Computed values

a 2-atom Pt cluster on bare Si(100), with buckled dimers (p(2×2)), lowest form found, including any reaction with the surface by rev-vdW-DF2 (remark: the same calculation in r2SCAN+rVV10 missed its lab check; it reacts with the surface, and a lower structure may well be missing; the program warned about an electronic state) -> mean adsorption energy per atom relative to free atoms (positive = exothermic) 5.56 eV